DFT results

When GeSi2O6 in C2, No. 5 (-1% uniaxial strain parallel to [001]) is calculated with PET-OMat-S (machine-learned potential), the energy relative to the unstrained structure is 0.365 meV/atom and the uniaxial stress (tension positive) is -0.859 GPa.
When zinc selenide (ZnSe) ([110] axis strained by +2.4%, remaining dimensions unchanged) is calculated with MACE-MPA-0 (machine-learned potential), the energy relative to the unstrained structure is 4.086 meV/atom and the uniaxial stress (tension positive) is 2.242 GPa.
We ran MACE-MPA-0 (machine-learned potential) on Pb4Sn3Te7 in C2/m, No. 12 ([100] axis strained by +3%, remaining dimensions unchanged) and found that its energy relative to the unstrained structure is 7.533 meV/atom and its uniaxial stress (tension positive) is 2.228 GPa.
We ran LDA on ordered Sn0.5Ge0.5Se in Pmn2_1, No. 31 (biaxially strained by +1.2% in the (010) plane) and found that its energy relative to the unstrained structure is 1.942 meV/atom and its avg. in-plane stress (+ = tension) is 1.062 GPa.
When anatase TiO2 in I41/amd (+2% uniaxial strain along [110]) is calculated with Buckingham (force field), the energy relative to the unstrained structure is 2.246 meV/atom and the uniaxial stress (tension positive) is 3.214 GPa.
When ordered Ge0.5Si2.5N4 in Pm, No. 6 (biaxially strained by -2.4% in the (001) plane) is calculated with SevenNet-0+D3(BJ) (machine-learned potential), the energy relative to the unstrained structure is 16.73 meV/atom and the avg. in-plane stress (+ = tension) is -10.58 GPa.
We ran PET-OMAD-S (machine-learned potential) on LaYAl2O6 in I-42m, No. 121 (biaxially strained by +1% in the (100) plane) and found that its energy relative to the unstrained structure is 2.532 meV/atom and its avg. in-plane stress (+ = tension) is 3.801 GPa.
We ran PET-OMat-S (machine-learned potential) on CoNi2Cu2 in R-3m (-0.5% biaxial strain in the (0001) plane) and found that its energy relative to the unstrained structure is 0.641 meV/atom and its avg. in-plane stress (+ = tension) is -1.865 GPa.